{"formula": "NbMoHfTiO8", "sg": "P2", "xc": "LAK", "remark": "doubtful: it includes the strain energy of another functional's geometry", "formation energy per atom [eV per atom]": -3.04}
{"formula": "Ni7Ge", "sg": "P-6m2", "xc": "PET-OMat-S (machine-learned potential)", "formation energy per atom [eV per atom]": -0.10}
{"formula": "LiSbS", "sg": "P2_1/m", "xc": "r2SCAN+D4", "remark": "doubtful: it includes the strain energy of another functional's geometry", "formation energy per atom [eV per atom]": -0.87}
{"formula": "Co2In3AgCu4", "sg": "Amm2", "xc": "MACE-MPA-0 (machine-learned potential)", "formation energy per atom [eV per atom]": 0.18}
{"formula": "IrRh5Pt2Al8", "sg": "Fmmm", "xc": "r2SCAN+SOC", "remark": "doubtful: it includes the strain energy of another functional's geometry", "formation energy per atom [eV per atom]": -1.08}
{"formula": "Ti2NbRu3", "sg": "P4/mmm", "xc": "LDA", "formation energy per atom [eV per atom]": -0.57}
{"formula": "rubidium copper trichloride (RbCuCl3)", "sg": "I4/mcm", "xc": "PBEsol+D3(BJ)", "remark": "doubtful: it includes the strain energy of another functional's geometry", "formation energy per atom [eV per atom]": -1.26}
{"formula": "Pd8In", "sg": "I4/mmm", "xc": "vdW-DF-C09", "remark": "doubtful: it includes the strain energy of another functional's geometry", "formation energy per atom [eV per atom]": -0.21}
{"formula": "ZrTa3Ga2", "sg": "Fmm2", "xc": "r²SCAN", "formation energy per atom [eV per atom]": -0.35}
{"formula": "Ba4Ni4SiGe7", "sg": "Cm", "xc": "HSE06", "formation energy per atom [eV per atom]": -0.43}
{"formula": "Ru2CoNi2Al5", "sg": "P4mm", "xc": "r2SCAN+rVV10", "remark": "doubtful: it includes the strain energy of another functional's geometry", "formation energy per atom [eV per atom]": -0.67}
{"formula": "Cs2RbKCd4P4", "sg": "C2/m", "xc": "MS-PBEl", "remark": "doubtful: it includes the strain energy of another functional's geometry", "formation energy per atom [eV per atom]": -0.32}
{"formula": "GaAl4N5", "sg": "I4/m", "xc": "r2SCAN+D4", "formation energy per atom [eV per atom]": -1.27}
{"formula": "Fe5Pt4Ni7", "sg": "Pmmm", "xc": "LDA", "remark": "doubtful: it includes the strain energy of another functional's geometry", "formation energy per atom [eV per atom]": -0.10}
{"formula": "Cd3Hg2S5", "sg": "Imm2", "xc": "PET-MAD-S 1.6 (machine-learned potential)", "formation energy per atom [eV per atom]": -0.59}
{"formula": "Pb2AlBiO6", "sg": "Fm-3m", "xc": "BLYP+D3(BJ)", "formation energy per atom [eV per atom]": -1.57}
{"formula": "ZrPt5Zn4", "sg": "P4/mmm", "xc": "r2SCAN+SOC", "remark": "doubtful: it includes the strain energy of another functional's geometry", "formation energy per atom [eV per atom]": -0.67}
{"formula": "AgAsSe", "sg": "Pnma", "xc": "LDA", "remark": "doubtful: it includes the strain energy of another functional's geometry", "formation energy per atom [eV per atom]": 0.08}
{"formula": "MgV4S8", "sg": "F-43m", "xc": "LDA", "remark": "doubtful: it includes the strain energy of another functional's geometry", "formation energy per atom [eV per atom]": -1.19}
{"formula": "Sr2Pd4CuGa3", "sg": "P-4m2", "xc": "r²SCAN", "formation energy per atom [eV per atom]": -0.67}
{"formula": "GeSbSe", "sg": "C2/m", "case": "2D sheet, layer number N = 1", "xc": "rev-vdW-DF2", "formation energy per atom [eV per atom]": 0.07}
{"formula": "Rh4Co", "sg": "I4/m", "xc": "HSE06", "remark": "doubtful: it includes the strain energy of another functional's geometry", "formation energy per atom [eV per atom]": -0.10}
{"formula": "Sr4Te3", "sg": "R-3m", "xc": "r²SCAN", "formation energy per atom [eV per atom]": -1.70}
{"formula": "Ag2CuAu3I8", "sg": "C2", "xc": "PBEsol", "formation energy per atom [eV per atom]": -0.23}